formula & space group & functional & work function Φ [eV] \\
\hline
(110) La$_{5}$Si$_{4}$ surface & P4$_{1}$2$_{1}$2, no. 92 & r2SCAN & 2.56 \\